Calculated properties

- C15 CaPt2 (space group Fd-3m): PBEsol cell volume per atom 18.3 Å³/atom